According to HSE06//r²SCAN+rVV10, the reaction O(surface) + F2(g) → 2 F(surface) + 1/2 O2(g) on initially bare α-Al2O3(0001), after replacing 0.7 O per nm² by 2 F each (1.37 nm² cell) (remark: not checked against measurements) has a mean reaction energy (from zero up to this coverage) of -5.63 eV. According to rev-vdW-DF2//r²SCAN+rVV10, the reaction HI(g) → I(surface) + 1/2 H2(g) on I-adsorbed Cu(111) (θ = 6.1 I/nm², initially adsorbate-free surface) (0.66 nm² cell) (remark: r2SCAN+rVV10 missed its lab check) has a mean reaction energy (from zero up to this coverage) of -1.72 eV.